According to r2SCAN+rVV10, In-doped m-ZrO₂ (P21/c), 6.25 cat% In, with 1.56% compensating O vacancies (on a (001) polar-phase template at -2% epitaxial strain, in its own energetically favored orientation, one Zr₃₀In₂O₆₃ quasirandom configuration) has an average Bader charge of In of 2.00 e, an average Bader charge of Zr of 2.67 e and an average Bader charge of O of -1.34 e.